Calculated properties

DFT (r2SCAN) run on BaSr10Ca6 (space group No. 162) finished: site-resolved magnetic moment (Ba) = 0.09 μ_B
DFT (r2SCAN) run on Ba6IrPtAu2 (space group R3) finished: gold 5d occupation number per atom = 9.9, band center ε_5d − EF of occupied Au states = -4.63 eV
DFT (r2SCAN) run on SrCaMg2 (space group No. 123) finished: reflection dip wavelength λ_dip = 580 nm, reflectance at the dip minimum = 56 %
DFT (r2SCAN) run on Ta6VMn5 (space group No. 65) finished: ΔEf = -0.09 eV atom⁻¹